Simulation summary

formula, symmetry, system, functional, remark, result
amorphous indium gallium zinc oxide with an atomic ratio of In:Ga:Zn = 5:1:3, -, "Zn atom (bonded to 4 O; 3.11 Å from the defect) at interstitial H (charge -1; as H on metal; nearest metals Zn at 1.7 Å, In at 2.0 Å, In at 3.0 Å, Zn at 3.1 Å and In at 3.5 Å)", LAK on r2SCAN geometries, "such values missed their lab check; a learned potential made the glass; usually not the lowest form at this charge; the sign means little, as η is near 1", ⁶⁷Zn quadrupole coupling C_Q (eQV_zz/h) -17.2 MHz
Sr3Au2, R-3, r2SCAN structure, LAK, -, "ballistic-limit conductance per cross-sectional area, current crossing the (0001) plane 0.258 ×10¹⁵ S/m²; ballistic-limit conductance per cross-sectional area, current crossing the (10-10) plane 0.195 ×10¹⁵ S/m²; ballistic-limit conductance per cross-sectional area, current crossing the (11-20) plane 0.196 ×10¹⁵ S/m²; ballistic-limit conductance per cross-sectional area, current crossing the (10-11) plane 0.209 ×10¹⁵ S/m²"
AlH2(N(CH3)2) adsorbed on Al-terminated RuAl(100), -, -, r2SCAN+rVV10//rev-vdW-DF2, the same calculation in rev-vdW-DF2 missed its lab check, "ΔE_ads (negative for stable adsorption) -2.96 eV; E_f (vs. Al(s), CH₄(g), NH₃(g), H₂(g)) -0.22 eV"
TiBr₄ on the Si-terminated C49-TiSi₂(021) surface (a < c < b), -, -, optB88-vdW//rev-vdW-DF2, "the same calculation in rev-vdW-DF2 missed its lab check on binding energies; some starts fell apart, so it may be short-lived", Gibbs adsorption energy within the harmonic approximation at 200 °C and 10 Pa 0.61 eV; Gibbs adsorption energy within the harmonic approximation at 300 °C and 10 Pa 0.86 eV; Gibbs adsorption energy within the harmonic approximation at 400 °C and 10 Pa 1.11 eV